formula & space group & case & functional & result \\
\hline
orthorhombic GeSi3O8 & Immm & - & PBE & longest distance from Si to its first shell of neighbours 1.897 Å \\
monoclinic HfTi3Si4 & Pm & biaxial ε_∥ = -4.5%, (001) plane & PBE & longest distance from Si to its first shell of neighbours 2.881 Å; strain normal to the (001) plane 4.541 % \\
monoclinic TaVSi4 & P2 & biaxial ε_∥ = +1%, (001) plane & LDA & longest distance from Si to its first shell of neighbours 3.215 Å; strain normal to the (001) plane -0.444 % \\
Si2CN4 & Aea2 & -2.4% biaxial strain in the (001) plane & PBEsol & longest distance from Si to its first shell of neighbours 1.732 Å; strain normal to the (001) plane 0.183 % \\
orthorhombic Ni4GeSi & Pmc21 & biaxial ε_∥ = -0.8%, (100) plane & PBEsol & longest distance from Si to its first shell of neighbours 2.682 Å; strain normal to the (100) plane 0.780 % \\
monoclinic SnSi3O8 & C2/m & biaxial ε_∥ = +1%, (100) plane & r2SCAN & longest distance from Si to its first shell of neighbours 1.884 Å; strain normal to the (100) plane -0.955 % \\
monoclinic HfGe2Si3N8 & C2 & biaxial ε_∥ = -1%, (001) plane & r2SCAN & longest distance from Si to its first shell of neighbours 1.812 Å; strain normal to the (001) plane 0.490 % \\
orthorhombic tridymite (silica) & C2221 & biaxial ε_∥ = -1%, (001) plane & PBE & longest distance from Si to its first shell of neighbours 1.626 Å; strain normal to the (001) plane -0.015 % \\
orthorhombic Ni2GeSi & Pmc21 & -1.2% strain applied along the [100] axis & PBEsol & longest distance from Si to its first shell of neighbours 2.740 Å; mean transverse strain 0.534 % \\
monoclinic GeSiO4 & P21 & 12 GPa & PBEsol & longest distance from Si to its first shell of neighbours 1.632 Å; change in volume -27.55 % \\
orthorhombic TaIrSi2 & Pmn21 & biaxial ε_∥ = +3%, (001) plane & PBE & longest distance from Si to its first shell of neighbours 2.787 Å; strain normal to the (001) plane -2.601 % \\
monoclinic SnSi3Ge4 & Cm & biaxial ε_∥ = -0.8%, (001) plane & PBE & longest distance from Si to its first shell of neighbours 2.502 Å; strain normal to the (001) plane 0.428 % \\
GeSiCSn & Pmn21 & +3% uniaxial strain along [100] & PBEsol & longest distance from Si to its first shell of neighbours 1.898 Å; mean transverse strain -0.968 % \\
monoclinic SnGeSi4N8 & Pm & biaxial ε_∥ = -1.5%, (001) plane & PBE & longest distance from Si to its first shell of neighbours 1.802 Å; strain normal to the (001) plane 1.181 % \\
orthorhombic NiSi (nickel monosilicide) & Pmmn & +0.5% strain applied along the [010] axis & PBEsol & longest distance from Si to its first shell of neighbours 2.370 Å \\
orthorhombic SnGe4Si & Imm2 & biaxial ε_∥ = +2%, (001) plane & PBEsol & longest distance from Si to its first shell of neighbours 2.582 Å; strain normal to the (001) plane -1.683 % \\